Simulation summary

DFT (r2SCAN) gives HfZrSi4 in P-1 an average DOS within approximately ±0.4 eV of the Fermi level of 0.268 states/eV per atom, a Hill shear modulus of 99.26 GPa, a modulus of elasticity (Hill average) of 238.1 GPa, a formation energy referenced to the Cmcm phases of HfSi2 and ZrSi2 of 0.240 meV/atom, a νH of 0.199 and an isotropic aggregate VP of 6.416 km s⁻¹.